{"compound": "Ba3Al4O9", "space_group": "P-1", "system": "conduction electrons", "method": "HSE06 + SOC", "thermoelectric power at 900 K and a carrier density of 1e+18 cm⁻³ [uV/K]": -531, "thermoelectric power at 900 K and a carrier density of 1e+19 cm⁻³ [uV/K]": -335, "thermoelectric power at 900 K and a carrier density of 1e+20 cm⁻³ [uV/K]": -152}
{"compound": "LiGeBO4", "space_group": "I-4", "system": "at a temperature of 300 K", "method": "r2SCAN meta-GGA", "third- to second-order force ratio F_3/F_2 in percent at classical thermal displacements": 13, "percentage share of four-phonon interactions in the scattering of heat-conducting phonons": 4, "wave-like tunneling share of κ_L in percent": 1}
{"compound": "La6WO12", "space_group": "R-3", "system": "holes", "method": "HSE06 + SOC", "remark": "The holes are so heavy that they may hop rather than move in bands, which the calculation assumes", "thermoelectric power at 900 K and a carrier density of 1e+18 cm⁻³ [uV/K]": 848, "thermoelectric power at 900 K and a carrier density of 1e+19 cm⁻³ [uV/K]": 650, "thermoelectric power at 900 K and a carrier density of 1e+20 cm⁻³ [uV/K]": 451, "thermoelectric power at 900 K and a carrier density of 1e+21 cm⁻³ [uV/K]": 251}
{"compound": "In2Te2S", "space_group": "Imm2", "method": "r2SCAN+rVV10", "mean In on-site force constant [N/m]": 129, "mean Te on-site force constant [N/m]": 101, "mean S on-site force constant [N/m]": 112}
{"compound": "Ba2YGaS5", "space_group": "P-1", "system": "mobile holes (h⁺)", "method": "HSE06 + SOC", "peak τ-scaled power factor σS²/τ at 300 K [×10¹⁰ W/(m K² s)]": 5.0, "peak τ-scaled power factor σS²/τ at 600 K [×10¹⁰ W/(m K² s)]": 11, "peak τ-scaled power factor σS²/τ at 900 K [×10¹⁰ W/(m K² s)]": 15}
{"compound": "Na2MnCr2Se6", "space_group": "C2/m", "method": "r2SCAN meta-GGA", "Na RMS displacement per axis at 0 K [Å]": 0.075, "Mn RMS displacement per axis at 0 K [Å]": 0.043, "Cr RMS displacement per axis at 0 K [Å]": 0.043, "Se RMS displacement per axis at 0 K [Å]": 0.042}
{"compound": "Bi2CoRuO8", "space_group": "Cmmm", "method": "r2SCAN+U", "mean Bi on-site force constant [N/m]": 343, "mean Co on-site force constant [N/m]": 167, "mean Ru on-site force constant [N/m]": 437, "mean O on-site force constant [N/m]": 170}
{"compound": "Ba5OSe4", "space_group": "I4", "method": "r2SCAN+rVV10 and r2SCAN", "second-order elastic constant C11 [GPa]": 82.3, "second-order elastic constant C12 [GPa]": 23.9, "second-order elastic constant C13 [GPa]": 14.9, "second-order elastic constant C33 [GPa]": 83.1, "second-order elastic constant C44 [GPa]": 15.7, "second-order elastic constant C66 [GPa]": 25.1}
{"compound": "Zn3BeS4", "space_group": "R3m", "method": "r2SCAN meta-GGA", "remark": "signs depend on the cell's orientation", "linear electro-optic coefficient r33 [pm/V]": 1.47, "linear electro-optic coefficient r22 [pm/V]": 0.90, "linear electro-optic coefficient r51 [pm/V]": -0.65, "linear electro-optic coefficient r13 [pm/V]": -0.62}
{"compound": "W3MoSe6S2", "space_group": "P3m1", "method": "r2SCAN meta-GGA", "refractive index for light polarized perpendicular to the c axis": 3.821, "n_c": 2.490}
{"compound": "celsian (barium aluminosilicate)", "system": "at a temperature of 600 K", "method": "r2SCAN meta-GGA", "frequency at 50% cumulative lattice thermal conductivity [1/cm]": 65, "frequency at 90% cumulative lattice thermal conductivity [1/cm]": 553}
{"compound": "Ag2Mg2TeO6", "space_group": "C2/m", "system": "electrons", "method": "r2SCAN + SOC", "thermoelectric power at 600 K and a carrier density of 1e+18 cm⁻³ [uV/K]": -504, "thermoelectric power at 600 K and a carrier density of 1e+19 cm⁻³ [uV/K]": -309, "thermoelectric power at 600 K and a carrier density of 1e+20 cm⁻³ [uV/K]": -133}
{"compound": "MgPdAu2", "space_group": "P4/mmm", "method": "PBEsol + SOC", "electrical resistivity at 300 K [uOhm cm]": 6.6}
{"compound": "CuInSiS4", "space_group": "I-4", "method": "r2SCAN meta-GGA", "Si–S nearest-neighbor distance [Å]": 2.13, "Cu–S nearest-neighbor distance [Å]": 2.30, "In–S nearest-neighbor distance [Å]": 2.49}
{"compound": "BaSr2S3", "space_group": "P-3m1", "system": "conduction electrons", "method": "r2SCAN + SOC", "peak τ-scaled power factor σS²/τ at 300 K [×10¹⁰ W/(m K² s)]": 10, "peak τ-scaled power factor σS²/τ at 600 K [×10¹⁰ W/(m K² s)]": 29, "peak τ-scaled power factor σS²/τ at 900 K [×10¹⁰ W/(m K² s)]": 49}
{"compound": "BaPr2Ti3O10", "space_group": "Cmcm", "method": "r2SCAN meta-GGA", "atomic volume [A^3/atom]": 13.2}